DFT results

At the r²SCAN+rVV10 level, orthorhombic ordered AgTe0.5S0.5 (Cmc2_1) shows an E_form of 0.0 eV atom⁻¹. According to r²SCAN+rVV10, orthorhombic DyScSe3 (1 2 1) (Pnma) (remark: 4f levels left out) has an IP of 5.9 eV. According to r2SCAN, tetragonal Fe3Ag3Zn2 (P4/mmm) has a mean atomic volume of 14 Å³ per atom. At the r2SCAN level, tetragonal AgAu2Ge2Si3P6 (I-42m) shows a mean atomic volume of 19 Å³ per atom.